Computed values

crystal, symmetry, method, result
Li3I2Br, "P4_2/mmc, #131", DFT (PBE), density 2.56 g/cm³; energy above competing phases 45 meV/atom; cohesive energy 2.78 eV/atom
SrAuAs, "P6_3/mmc, #194", r2SCAN meta-GGA, volume 24.8 Å³/atom
K4Cu4AlF15, P-1, r2SCAN meta-GGA, volume 13.1 Å³/atom
Ba2ZnS3, "C2/m, #12", r2SCAN meta-GGA, net magnetic moment 0.00 μB/atom